DFT results

Hf2PtNiGe2 [R3m] was studied in SCAN+rVV10, where its atomic volume equals 17.3 Å^3/atom. Within PBEsol, LaCoSn$_5$ [P4/mmm] is found to have a near-Fermi-level density of states (DOS, window half-width ≈ 0.2 eV) of 0.588 states/eV per atom, an arithmetic mean of the Voigt and Reuss shear moduli of 31.01 GPa, an aggregate Young's modulus Y (VRH) of 81.79 GPa, an elastic stiffness constant C$_{11}$ of 112.1 GPa, an elastic stiffness constant C$_{12}$ of 62.77 GPa and an elastic stiffness constant C$_{13}$ of 49.75 GPa. Au2ZnSiS4 [Pmn21] was studied in optB88-vdW, where its computed band-gap energy equals 1.36 eV. RbBeSb [P$\bar{6}$m2] was studied in r2SCAN, where its formation energy from the elements equals -0.33 eV/atom. Within HSE06, SrMg2AsSb [P3m1] (remark: doubtful: it includes the strain energy of another functional's geometry) is found to have a formation energy from the elements of -0.98 eV/atom. Ga$_2$BAlN$_3$As [Pm] was studied in AFQMC, where its cohesive energy (E$_{coh}$) equals 4.774 eV/atom. Within HSE06, Ba2AgAuO4 [C2/m] (+3.38% shear strain between [100] and [001]) (remark: without LO-TO splitting) is found to have a maximum zone-center phonon frequency (no LO-TO splitting) of 574 cm⁻¹. Within PET-OMat-S (machine-learned potential), MoIr$_2$Cu [P4/mmm] is found to have an atomic volume of 14.2 Å^3/atom. Within PBEsol, GaAl$_5$N$_6$ [P3m1] (-2% uniaxial strain along [0001]) is found to have a computed band-gap energy of 2.85 eV. ordered GaP$_{0.2}$As$_{0.6}$Sb$_{0.2}$ [R3m] was studied in GFN1-xTB (tight binding), where its elastic stiffness constant C$_{44}$ equals 22.78 GPa, its VRH Poisson's ratio equals 0.323, its empirical Vickers hardness estimate equals 3.516 GPa, its aggregate compressional wave velocity V$_P$ equals 4.266 km/s, its aggregate shear-wave velocity V$_S$ equals 2.183 km/s and its Debye temperature from elastic wave velocities equals 250.1 K. Within WC, K$_2$ZrH$_6$ [P$\bar{6}$2m] is found to have a m$_e$* of 1.51 m₀. Mg$_2$AsN$_3$ [Cmc2$_1$] was studied in r2SCAN, where its orientationally averaged effective hole mass (harmonic average) equals 1.315 m₀. ZrNiGe half-Heusler was studied in SG4 (remark: doubtful), where its average ε$_∞$ equals 20.61 and its polarization-averaged long-wavelength refractive index equals 4.540. Hf$_3$MoC$_4$ [Cmmm] was studied in MACE-MPA-0 (machine-learned potential), where its arithmetic mean of the Voigt and Reuss shear moduli equals 206.9 GPa, its aggregate Young's modulus Y (VRH) equals 506.4 GPa, its VRH Poisson's ratio equals 0.224, its aggregate compressional wave velocity V$_P$ equals 7.001 km/s, its aggregate shear-wave velocity V$_S$ equals 4.177 km/s and its Debye temperature from elastic wave velocities equals 603.0 K. Within HSE06+D3, aluminum monosulfide [P6$_3$/mmc] (at 1.5 GPa) is found to have a wavenumber of the lowest-lying optical phonon at the Brillouin zone centre (negative if imaginary) of 28.25 cm⁻¹. Within PBEsol, ordered In$_{0.5}$Al$_{0.5}$Sb [Pmm2] is found to have a compression modulus of 48 GPa.